First-principles data

With DFT (r2SCAN), we obtain for the (100) facet of weissbergite (TlSbS$_2$) (film 8.6 angstroms in thickness) an electron affinity χ of 3.75 eV.
With hybrid DFT (HSE06), we obtain for the (110) surface of La2AgCu (space group P4/mmm) (10.5 Å film) a calculated E$_g$ of 0.00 eV.
Calculations on the (010) surface of Ag2CdSiSSe3 (space group Cm) (12.2 Å film) with HISS yield an electron affinity χ of 4.23 eV.
With r²SCAN+rVV10, we obtain for Si$_6$GeSn$_5$ (space group Cm) a density of states within about 0.4 eV of the Fermi energy of 0.096 states/eV per atom.
With PET-OMat-S (machine-learned potential), we obtain for a neutral Ta-on-Fe antisite in Ta6VFe (space group I4/mmm) (32-atom cell, from the pure elements) a formation energy of 0.62 eV.
Calculations on Y$_2$Sc$_5$InN$_8$ (yttrium scandium indium nitride) (space group P4/mmm) with r²SCANh yield a calculated max. energy gap near E$_F$ of 1.224 eV and a calculated HOMO-LUMO gap of 1.224 eV.
Calculations on the (101) facet of Ba$_3$Ti$_2$O$_6$ (barium titanium oxide) (space group I4/mmm) (film 3.9 angstroms in thickness) with HSEsol yield a density of states within about 0.2 eV of the Fermi energy of 0.574 states/eV per atom.
Calculations on the (100) surface of LaCoGeN (space group P4/nmm) (9.6 Å film) with DFT (PBEsol) yield a specific surface energy of 1.62 J/m^2.
Calculations on ThCuPO (space group P4/nmm) with HSEsol yield a density of states within about 0.2 eV of the Fermi energy of 0.024 states/eV per atom.
With DD-r²SCANH, we obtain for ScAgZrS4 (space group Imma) a calculated max. energy gap near E$_F$ of 1.521 eV and a calculated HOMO-LUMO gap of 1.521 eV.
With DFT-LDA, we obtain for a neutral Te vacancy (next to 1 Mg and 3 Zn) in ordered Mg$_{0.5}$Zn$_{0.5}$Te (space group Pnma) (relative to the pure elements, supercell of 32 atoms) (remark: doubtful: it includes the strain energy of another functional's geometry) a formation energy of 3.36 eV.
With r²SCAN+SOC, we obtain for a Ru dopant on an Ir site in Ca$_2$IrCuN (calcium iridium copper nitride) (space group P4/mmm) (sublattice concentration 1/6) (remark: doubtful: it includes the strain energy of another functional's geometry) a substitution energy of 0.61 eV.
Calculations on the (001) facet of K$_2$HgCl$_4$ (potassium mercury chloride) (space group C2/m) (film 20.6 angstroms in thickness) with HSEsol yield a calculated E$_g$ of 3.86 eV.
With HSE06+D3(BJ), we obtain for Bi substituting for Sn (site 2 of 3) in HfSn3S5Se3 (space group Pm) (1 in 9) (remark: doubtful) a calculated max. energy gap near E$_F$ of 0.294 eV, a calculated HOMO-LUMO gap of 0.294 eV and a total spin magnetic moment of the cell of 1 μ_B.
With r²SCAN+D3(BJ), we obtain for a sheet of Hf2VSnS8 (space group P2/m) (1 layer) an electron affinity χ of 6.23 eV.
Calculations on a neutral Br vacancy in Cs$_2$NaAsBr$_6$ (space group Fm-3m) (relative to the pure elements, supercell of 30 atoms) with SOGGA11 (remark: doubtful: it includes the strain energy of another functional's geometry) yield a formation energy of 1.61 eV.